Calculated properties

We ran HSE on the Na_i defect in bixbyite indium(III) oxide (in the q = +1 charge state) and found that its Na-O bond length (3 nearest O atoms) is 2.26 Å, its force constant k of the Na–O stretch (3 nearest O atoms) is 1.9 eV/Å², its distance from Na to each of its 4th through 6th closest O neighbors is 2.31 Å, its k_stretch(Na–O) for the 4th–6th nearest O is 1.3 eV/Å², its Na-In bond length (4 nearest In atoms) is 2.58 Å and its force constant k of the Na–In stretch (4 nearest In atoms) is 4.6 eV/Å².